First-principles data

A (311) slab of awaruite (Ni3Fe) (4.2 Å film) was studied in DFT-LDA (remark: doubtful: it includes the strain energy of another functional's geometry), where its surface energy per unit area equals 3.32 J/m^2.